DFT results

When the product complex of the gas-phase ligand exchange Ir(MeCp)(cod) + Al(CH3)3 → Ir(CH3)(cod) + Al(MeCp)(CH3)2 (singlet; cod: 1,5-cyclooctadiene) is calculated with ωB97M-V//ωB97X-D3(BJ) (remark: not checked against measurements), the 298 K enthalpy referenced to the isolated reactants is 18.3 kJ mol⁻¹. When PhSH adsorbed on amorphous HfO2 with 6.7 OH per nm² (non-dissociative adsorption, θ = 0.84 nm⁻²) is calculated with r2SCAN+rVV10 (remark: one small patch, and a learned potential made the glass), the minimum S-Hf distance between adsorbate S and surface Hf is 3.03 Å. When detachment of CO from surface-bound Mo(CO), with both CO and Mo staying adsorbed, on Mo(110) is calculated with optB88-vdW//rev-vdW-DF2 (remark: the same calculation in rev-vdW-DF2 missed its lab check; the top lies below the separated reactants or products), the E$_{TS}$ − E$_{IS}$, with the adsorbed reactant as initial state is 0.11 eV. When the elementary step Ru(CH$_{2}$CHCH$_{2}$)$_{2}$* + O* → Ru(CH$_{2}$CHCH$_{2}$)(CH$_{2}$CCH$_{2}$)* + OH* on Ru(0001) is calculated with RPBE//rev-vdW-DF2 (remark: the barrier may be far too high, as the path may not begin at the reactant's lowest pose), the E$_{act}$ vs. separately adsorbed reactants is 1.63 eV. When HI adsorbed on Ru/Si-terminated CsCl-type RuSi(110) is calculated with optB88-vdW//rev-vdW-DF2 (remark: the same calculation in rev-vdW-DF2 missed its lab check on binding energies), the harmonic Gibbs free energy of adsorption at 10 Pa and 200 °C is 0.52 eV, the harmonic Gibbs free energy of adsorption at 10 Pa and 300 °C is 0.74 eV and the harmonic Gibbs free energy of adsorption at 10 Pa and 400 °C is 0.95 eV. We ran r2SCAN+rVV10//rev-vdW-DF2 on solid Mg(tmeda)(hfac)2 (molecular crystal, space group C2/c, 2 formula units per primitive cell) (remark: the same calculation in rev-vdW-DF2 missed its lab check on differences between like compounds) and found that its sublimation energy at 0 K without ZPE is 140.6 kJ mol⁻¹ and its sublimation enthalpy at 298 K, estimated as the static lattice energy magnitude minus 2RT is 135.6 kJ mol⁻¹. When an O vacancy holding two H (charge +1; as two H on metals; the missing O was bonded to 2 Ga and 2 Zn; nearest metals Ga at 2.0 Å, Zn at 2.0 Å, Zn at 2.3 Å, Ga at 2.4 Å and Ga at 3.3 Å) in amorphous Ga-Zn oxide (Ga:Zn = 5:1) is calculated with r2SCAN (remark: not checked against measurements; a learned potential made the glass; this form is never the stable one in HSE06), the In, Ga and H hyperfine-induced ESR width (SD of the full spectrum about its centre) is 15.9 mT, the root-mean-square width of the entire electron spin resonance spectrum arising from indium, gallium and hydrogen hyperfine interactions (neglecting the nucleus that broadens it most) is 6.6 mT and the spin participation ratio (as a fraction of a cell of about 170 atoms) is 0.037. When Si$_{3}$N$_{4}$ (P6$_{3}$/m, hexagonal) (structure type: β-Si$_{3}$N$_{4}$, uniaxial loading ⊥ (0001), zero lateral strain) is calculated with r2SCAN, the true stress at 1.2% elongation is 6.70 GPa, the true stress at 3% elongation is 15.7 GPa, the true stress at 6% elongation is 28.9 GPa, the true stress at 9% elongation is 39.4 GPa, the true stress at 12% elongation is 47.8 GPa and the true stress at 15% elongation is 54.0 GPa. When a regular Ge-O bond near the interface of GeO2 on Ge(001) (1.4 Å into the amorphous GeO2 from interface 1, total charge 0, reaction: Ge-O + HF → Ge-F + H-O) is calculated with HSE06 + transition-state theory with a kT/h prefactor (remark: one path at one site in one model; may include a change elsewhere in the stack; the reactants have a lower arrangement; not checked against measurements), the log₁₀ of the forward reaction rate (s⁻¹) including zero-point energy at 125 °C is 5.4 and the log₁₀ of the forward reaction rate (s⁻¹) including zero-point energy at 400 °C is 8.7. When the reaction AlH(MeCp)* → AlH* + (MeCp)* on Al/Sc-terminated Al3Sc(111) is calculated with optB88-vdW//rev-vdW-DF2 (remark: this method puts whole depositions too far uphill), the reaction energy relative to isolated adsorbed species, without coadsorbate interactions is -0.35 eV. When gaseous SiCl2(NH2)2⁻ (doublet, anion of: diaminodichlorosilane) is calculated with ωB97X-D3(BJ) (remark: the ion is at best metastable), the Hirshfeld charge q(Si) is 0.17 e, the Hirshfeld net atomic charge on each chlorine is -0.39 e, the partial charge carried by each NH₂ moiety in the Hirshfeld scheme is -0.20 e, the integrated spin density on the Si atom (Hirshfeld partitioning) is 0.61, the per-atom Cl Hirshfeld spin population is 0.12 and the integrated Hirshfeld spin density on each amido ligand is 0.07. We ran r2SCAN ΔSCF on r2SCAN+rVV10 geometries on a surface Si atom (bonded to 3 Si, and to Cl of the adsorbate; 0.3 Å below the adsorbate-free surface's top heavy atom) beside reacted BCl3 (split into BCl2 (on Si) and Cl (on Si)) on clean Si(100)-p(2×2) with buckled dimers (surface coverage 0.85 nm⁻²) (remark: its lab check passed, but had no case like this; other products may be lower) and found that its Si 2p3/2 core-electron binding energy (CEBE) from the adsorbate-free substrate's vacuum level on a scale anchored to one measured line is 105.10 eV, its Si 2p3/2 binding energy shift relative to the substrate peak is 0.86 eV, its initial-state contribution to the Si 2p3/2 core-level shift relative to the substrate peak is 0.64 eV and its screening component of the substrate-referenced silicon 2p3/2 binding-energy shift is 0.22 eV. We ran rev-vdW-DF2 on TiHNCl* dissociation to TiNCl* + H* on the TiN(100) surface exposing both N and Ti and found that its transition-state Ti–H bond length for the bond being broken is 2.19 Å, its magnitude of the TS imaginary frequency with the slab atoms held fixed is 1225 1/cm, its net Bader charge of the adsorbate at the transition state is -0.50 e and its ZPE correction to E$_{a}$,fwd is -0.05 eV. When the reaction H* + H* → H2(g) (recombinative desorption) at neighbouring atoms of two dimers in one row (Si-H and Ge-H) on otherwise clean Si$_{0.75}$Ge$_{0.25}$(001)(2×1) of an unrelaxed epilayer lattice-locked to silicon, −1.0% biaxial strain (slab model with a 2.36 nm² lateral cell) is calculated with r2SCAN+rVV10 (remark: this method missed its lab check on barriers; one random arrangement of the alloy), the activation barrier is 1.66 eV and the reverse reaction barrier relative to the adsorbed product state is 0.41 eV. We ran LAK on OsO$_{2}$ (Pa$\bar{3}$, cubic) (relaxed using the r2SCAN functional) and found that its ρ₀λ figure of merit in the constant-mean-free-path approximation is 15.0 ×10⁻¹⁶ Ω m². We ran scalar-relativistic ωB97M-V on the B + Rb system (two neutral atoms in free space) (zero of energy at infinitely separated atoms, lowest electronic state obtained) (remark: not checked against measurements) and found that its E$_{int}$ at R = 1.5 Å is 6.405 eV, its E$_{int}$ at R = 1.6 Å is 4.529 eV, its E$_{int}$ at R = 1.8 Å is 2.111 eV, its E$_{int}$ at R = 2 Å is 0.669 eV, its E$_{int}$ at R = 2.2 Å is -0.172 eV and its E$_{int}$ at R = 2.4 Å is -0.601 eV. When a C atom (in C4F4; bonded to 2 C and F) of reacted hexafluorobutadiene (split into C4F4 (on O and Zr) and 2 × F (on Zr)) on pristine monoclinic ZrO$_{2}$($\bar{1}$11) (surface coverage 0.75 nm⁻²) is calculated with PBEsol ΔSCF on r2SCAN+rVV10 geometries (remark: not checked against measurements; other products may be lower), the core-level C 1s binding-energy shift (relative to C bonded to 2 C and F in gaseous C4F6) is -1.72 eV. We ran r2SCAN ΔSCF on the vacancy–H complex (V$_\text{Y}$–H$_\text{i}$) in cubic Y$_{2}$O$_{3}$ (Ia$\bar{3}$, cubic) (charge -2, on the Y site with 6 O at 2.25 to 2.33 Å, atom: Y with 6 O at 2.15 to 2.39 Å, 3.4 Å from the defect) (remark: such values missed their lab check, which had only other elements) and found that its yttrium 3d core-electron binding energy minus its value at the same site in the defect-free lattice is -0.90 eV, its Y 3d XPS chemical shift vs. the mean of all yttrium sites in the defect-free crystal is -0.82 eV, its Y 3d BE shift due to initial-state effects, relative to the same lattice site in the pristine bulk is -0.89 eV and its final-state relaxation contribution to the Y 3d BE shift from the perfect-lattice value at the same site is -0.01 eV. When the Al(111)/wz-Al$_{0.67}$Sc$_{0.33}$N(0001)/Al(111) heterostructure under short-circuit conditions (8 cation planes thick, ordered alloy with zigzag chains of the rarer cation, fcc Al strained to fit the film, abrupt single-domain model, with 1/3 N removed for each outermost cation at its top interface, polarized toward the top interface) is calculated with r2SCAN+rVV10 (remark: not checked against measurements; an electrode reconstructed), the ratio of the out-of-plane polarization in the middle of the film to that of the bulk is 98 %. When an N vacancy near the interface of Si$_{3}$N$_{4}$ on the polar faces of GaN (1.5 Å deep in a-Si$_{3}$N$_{4}$ on Ga-face GaN (0001), interface 1, 1 Ga + 2 Si neighbours) is calculated with r2SCAN (remark: one site in one model; shallow levels aren't counted; the defect moves or rebonds away from this site), the stable defect charge at E$_{F}$ − E$_{V}$ = 0, with E$_{V}$ that of GaN is 1 e and the stable charge state at the CBM of GaN is -1 e. We ran RPBE//rev-vdW-DF2 on the reaction CH3N(C)CH2CHCH2* + O* → CH3N(C)CH2CCH2* + OH* on Ni(111) and found that its E$_{act}$ vs. separately adsorbed reactants is 1.44 eV. When Sn_6 cluster on the clean distorted cubic TaN(100) surface (most stable cluster geometry obtained, surface reaction not included) is calculated with r2SCAN+rVV10 (remark: this method missed its lab check; the slab's magnetism may be an artefact; a cluster reacted with the surface in this method; a soft, vacancy-free slab, unlike the real crystal), the E$_{b}$/n relative to isolated adatoms (positive = attractive) is 0.03 eV, the energy cost of splitting off one atom as an isolated adatom is 0.10 eV, the E$_{b}$ = (E$_{slab}$ + n E$_{atom}$ − E$_{cluster}$/slab)/n is 3.59 eV, the dissociation energy into adsorbed 4-atom and 2-atom clusters is 0.53 eV and the dissociation energy into adsorbed 3-atom and 3-atom clusters is 0.70 eV. When gaseous ZrCl4(NHMe2) (name: tetrachloro(dimethylamine)zirconium) is calculated with ωB97M-V//ωB97X-D3(BJ) (remark: not checked against measurements), the ionization energy without geometry relaxation is 10.89 eV, the AIE (cation is a loosely bound fragment complex) is 8.92 eV, the electron affinity (vertical) is 0.85 eV, the adiabatic electron affinity E$_{ea}$ is 1.35 eV and the VDE of the anion is 1.68 eV. We ran transition-state theory on optB88-vdW//r2SCAN+rVV10 on the reaction MoOF4 → MoOF3* + F* (opening one of the surface's Si-O bonds) on methylated amorphous SiO$_{2}$ as a model for SiOCH, with 2.8 Si–CH$_{3}$ nm⁻² and 1.4 OH nm⁻² (1.45 nm² surface unit cell, gas-phase pressure of 10 Pa) (remark: r2SCAN+rVV10 missed its lab check on sticking probabilities; a higher saddle may lie on the way; one patch of a glass that a learned potential made; the slab may have a lower form; with estimated vibrations) and found that its decadic logarithm of the rate coefficient in s⁻¹ for reaction out of the adsorbed state at 250 °C is 2.5.